Computed values

clean diamond(100) in the symmetric-dimer (2×1) structure, surface C atom (bonded to H and 3 C; 0.1 Å above the adsorbate-free surface's top heavy atom) beside reacted SiH4 (split into SiH3 (on C) and H (on C)), θ = 0.99 nm⁻²; r2SCAN+rVV10 (remark: other products may be lower); bond length d(C-H) 1.09 Å; smallest bond length d(C–C) 1.53 Å; longest C–C bond length 1.63 Å
α-Al2O3 (0001) (hydroxylated, bridging OH: 15.3 nm⁻²), C atom (bonded to 3 H and C) of intact adsorbed AlH3(NEtMe2), θ = 0.73 nm⁻²; r2SCAN+rVV10; bond length d(C-H) 1.09 Å; bond distance R(C–C) 1.52 Å; height above the topmost non-hydrogen atom of the adsorbate-free surface 4.1 Å
Si0.5Ge0.5(100) surface with OH bound to the Si atom and H to the Ge atom of each dimer, on alternating sides of the row, C atom (in C2H5Zn; bonded to 2 H, C and Zn) of reacted ZnEt2 (split into C2H5Zn (on Ge and O) and C2H5 (on Si)), θ = 0.82 nm⁻²; r2SCAN+rVV10 (remark: one random arrangement of the alloy; other products may be lower); bond length d(C-H) 1.09 Å; bond distance R(C–C) 1.53 Å; bond length d(C-Zn) 1.95 Å; height above the topmost non-hydrogen atom of the adsorbate-free surface 2.5 Å
Ru(0001) fully covered with fcc-site H, C atom (in C8H21HfO4; bonded to 3 H and C; C-C 1.51 Å) of reacted Hf(OEt)4 (turned into C8H21HfO4 (with H from the slab, on Ru)), θ = 0.63 nm⁻²; r2SCAN+rVV10 (remark: other products may be lower); bond length d(C-H) 1.09 Å; height above the topmost non-hydrogen atom of the adsorbate-free surface 5.1 Å
bare NiSi(010), in the setting Pnma, whose b is the shortest axis, C atom (bonded to H, 2 C and Ru; one of 5 alike) of intact adsorbed RuCp2, coverage 0.89 per nm²; r2SCAN+rVV10 (remark: the thin slab distorts; the surface is metastable, as it has a lower form; partly dissociated, with a bond stretched by over 18%); bond length d(C-H) 1.08 Å; smallest bond length d(C–C) 1.42 Å; longest C–C bond length 1.43 Å; bond length d(C-Ru) 2.21 Å; height above the topmost non-hydrogen atom of the adsorbate-free surface 2.9 Å
bare Al(111), C atom (bonded to H, 2 C and Co; one of 2 alike) of intact adsorbed CoCp(CO)2, coverage 0.91 per nm²; r2SCAN+rVV10 (remark: partly dissociated, with a bond stretched by over 18%); bond length d(C-H) 1.08 Å; smallest bond length d(C–C) 1.41 Å; longest C–C bond length 1.45 Å; bond length d(C-Co) 2.28 Å; height above the topmost non-hydrogen atom of the adsorbate-free surface 3.7 Å
hydroxylated monoclinic ZrO2(-111), with 4.5 bridging OH per nm², C atom (in C11H19O2; bonded to 3 H and C; one of 6 alike) of reacted 2,2,6,6-tetramethyl-3,5-heptanedione (enol) (split into C11H19O2 (on Zr) and H (on O)), coverage 0.56 per nm²; r2SCAN+rVV10 (remark: other products may be lower); bond length d(C-H) 1.09 Å; bond distance R(C–C) 1.53 Å; height above the topmost non-hydrogen atom of the adsorbate-free surface 2.3 Å